DFT results

## Cmcm YSi(001) on R-3m CdCN2(01-12)
r²SCAN+rVV10 results
remark: this method failed a lab check: work of separation
work of separation: 1.49 J/m²

## ErSi on top of Si(111), with Se segregated at the interface
r²SCAN with HSE06 band edges results
remark: this method failed its lab check; 4f levels left out
electron barrier: 0.61 eV
hole barrier: 0.51 eV

## crystalline Au3Ti on amorphous Al2O3
r²SCAN with HSE06 band edges results
remark: a learned potential made the glass; doubtful
hole barrier: 3.973 eV

## SrSnO3/LaScO3 on BaTiO3(001)
a dielectric-dependent hybrid with spin–orbit coupling results
remark: this method failed a lab check: barrier for electrons
electron barrier from the first layer into the second: 2.396 eV

## LaGa2 on top of diamond(111)
r2SCAN results
interface energy: 3.18 J/m²

## PtSi(110)/Si0.5Ge0.5(111) interface with Sn substituted for Ge or Si, areal density 1.25 × 10¹⁴ cm⁻²
r2SCAN results
remark: an idealized interface; this method failed its lab check
energy relative to the main interface site (in place of Si, in the second atomic layer of PtSi): 0.10 eV
energy relative to the main interface site (in place of Si, in the third atomic layer of PtSi): 0.00 eV
energy relative to the main interface site (in place of Si, in the interior of PtSi): 0.76 eV

## cubic Cs2TeCl6(110)/monoclinic SrBi2O4(100)
r²SCAN+rVV10 with HSE06 band edges results
valence offset (film less substrate): -1.45 eV
conduction offset (film less substrate): -1.80 eV

## hexagonal WC(10-11) grown on orthorhombic MgB4(100)
r²SCAN+rVV10 results
shortest distance across: 1.62 Å

## Re(0001) on ZrO2(−111) (baddeleyite structure)
r²SCAN+rVV10 with HSE06 band edges results
electron barrier: 1.63 eV

## amorphous SiO2/largely crystalline HfO2 with an oxide layer whose cations are 75% Be and 25% Sr
r²SCAN with HSE06's opening results
remark: a learned potential made the glass
calculated slab gap: 5.069 eV

## tetragonal Si3Ge(110) [diamond structure (100)] grown on orthorhombic SrBi2Ta2O9(100)
r²SCAN+rVV10 results
work of separation: 3.17 J/m²
shortest distance across: 1.64 Å
interface dipole: 2.31 eV

## crystalline Hf3Ti/HfO2 stack, interfacial oxygen 7 nm⁻²
r2SCAN results
remark: a learned potential made the glass; this method failed its lab check
effective work function: 3.557 eV